First-principles data

vapor-phase oxidative addition (OA) step RhCl(PF3) + SiH4 → RhH(SiH3)Cl(PF3) | ωB97M-V//ωB97X-D3(BJ) (remark: this method missed its lab check on transition metals' reaction enthalpies) | 298 K reaction enthalpy: -162.8 kJ mol⁻¹ | free enthalpy of reaction ΔrG at 100 °C and 1 bar: -108.2 kJ mol⁻¹ | free enthalpy of reaction ΔrG at 200 °C and 1 bar: -93.5 kJ mol⁻¹ | free enthalpy of reaction ΔrG at 300 °C and 1 bar: -78.9 kJ mol⁻¹ | free enthalpy of reaction ΔrG at 400 °C and 1 bar: -64.6 kJ mol⁻¹
insertion channel of the gas-phase SiCl2 + SiH2I2 reaction leading to SiHCl2SiHI2 | ωB97M-V//ωB97X-D3(BJ) | 298 K reaction enthalpy: -131.0 kJ mol⁻¹ | free enthalpy of reaction ΔrG at 100 °C and 1 bar: -67.5 kJ mol⁻¹ | free enthalpy of reaction ΔrG at 200 °C and 1 bar: -49.4 kJ mol⁻¹ | free enthalpy of reaction ΔrG at 300 °C and 1 bar: -31.3 kJ mol⁻¹ | free enthalpy of reaction ΔrG at 400 °C and 1 bar: -13.2 kJ mol⁻¹
the gas-phase reaction GaMe2(OiPr) + HF → GaMe2F + iPrOH | ωB97M-V//PBE0-D3(BJ) (remark: not checked against measurements) | ΔH_298K for the reaction: -37.8 kJ mol⁻¹ | ΔG_rxn at 298 K and 1 bar: -47 kJ mol⁻¹ | ΔG_rxn at 500 K and 1 bar: -55 kJ mol⁻¹ | ΔG_rxn at 700 K and 1 bar: -63 kJ mol⁻¹
the gas-phase reaction Al(CH3CH(CH2)CH3)2(MeCp) → AlH(CH3CH(CH2)CH3)(MeCp) + CH3C(CH2)CH3 | optB88-vdW//PBE0-D3(BJ) (remark: the same calculation in ωB97M-V missed its lab check) | ΔH_298K of reaction: 91.5 kJ mol⁻¹